crystal  space group  system  functional  remark  result  expt.
Sr5Bi2Te2Se6  P-3m1, no. 164  -  a photovoltaic cell's simulation (drift-diffusion, with HSE06's gap and AMSET on r2SCAN's bands)  -  power conversion efficiency (PCE) under sunlight 0 %  -
LaNbGe3  P63/mmc  -  r2SCAN  -  E_form -0.67 eV/atom  -
Mg6MnO8  Fm-3m  (100) surface  r2SCAN+U  -  surface formation energy 1.15 J/m2  -
Rb3CoBr5  Pnma, no. 62  -  r2SCAN+U+rVV10  -  magnetic moment per atom 0.00 Bohr magnetons per atom  -
Bi2OSe2  P4/nmm, no. 129  -  r2SCAN+rVV10  -  magnetic moment per atom 0.00 Bohr magnetons per atom  -
Sc4AuCd3(110)  P4/mmm, no. 123  -  r2SCAN  -  electron work function 3.91 eV  -
Ba2TeF2  I4/mmm, no. 139  -  r2SCAN  -  cell volume per atom 26.9 Å^3/atom  -
Hf5B6  Cmmm  -  r2SCAN  -  cell volume per atom 12.1 Å^3/atom  -
monoclinic aluminum orthoniobate  -  -  AFQMC on cohesion (with the RPA's size correction)  -  AFQMC atomization energy per atom 6.664 eV/atom; correlation fraction of the cohesive energy (E_coh^corr/E_coh) 37 %  -
Cs2SnBi2  Ibam  -  r2SCAN+rVV10  -  E_form -0.44 eV/atom  -
ZrCoP  Pnma, no. 62  -  r2SCAN  -  shear modulus of elasticity 123 GPa; modulus of elasticity in tension 309 GPa  -
LaTi2Pd2  C2/m  -  r2SCAN  -  cell volume per atom 21.0 Å^3/atom  -
BaMgSe2  Cmcm, no. 63  -  HSE06  -  computed energy band gap 2.77 eV  -
BaInF5  C2/c, no. 15  -  HSE06  -  computed smallest direct gap 6.84 eV  -
TiGeO4  I41md  compare: mixture  LDA against the same mixture relaxed again  -  formation energy with respect to competing phases (LDA) 51 meV/atom  -
SrCaGe  Pnma, no. 62  -  G0W0@r2SCAN, before the exciton  -  computed Eg (G0W0, no excitonic correction) 1.02 eV  -
AgHgF3  R3c, no. 161  -  AFQMC on cohesion (against r2SCAN)  -  AFQMC correction to E_coh -0.06 eV/atom  -
Fe5Ni7  P4/mmm, no. 123  -  r2SCAN  -  bulk modulus K 201 GPa  -
YAlCO  P6_3mc, no. 186  -  diffusion Monte Carlo on cohesion (with LDA's fixed nodes, against r2SCAN)  -  DMC correction to the cohesive energy 0.06 eV/atom  -
Co  Im-3m  -  r2SCAN  -  magnetic moment per atom 1.92 Bohr magnetons per atom  saturation moment per atom 1.41 μB (bcc)
germanium(II) sulfide  Cmcm, no. 63  -  r2SCAN+rVV10  -  E_form -0.21 eV/atom  GeS (orthorhombic, Pnma): formation enthalpy -69 kJ/mol
Zr3AlO(001)  Cmcm, no. 63  -  r2SCAN  -  surface formation energy 1.91 J/m2  -
Fe12As5  R32  -  the RPA on formation and cohesion (on r2SCAN's orbitals)  from grey As  compound formation energy from RPA total energies -0.091 eV/atom  -
half-Heusler LiInSn  F-43m, no. 216  -  r2SCAN  -  bulk modulus K 40 GPa  -